We ran DFT (r2SCAN) on t-ZrO2(101) surface (5.9 Å slab) and found that its calculated smallest direct gap is 4.448 eV. Experimentally, ZrO2 (tetragonal, P42/nmc) has a smallest direct gap of 5.87 eV (film, nanostructure, 5 nm layers in Al2O3 nanolaminate, Al2O3 absorption subtracted, optical transmission and reflection). We ran HSE06@PBE on a (010)-oriented surface of scotlandite (PbSO3) (5.4 Å slab) and found that its calculated smallest direct gap is 4.485 eV. When the (110) surface of Cs2RbI3 in I4/mmm (7.5 Å film) is calculated with HSE06@PBE, the calculated smallest direct gap is 4.856 eV. We ran PBE0@PBE on In2Te5 in Cmc2_1, No. 36 and found that its calculated smallest direct gap is 2.103 eV.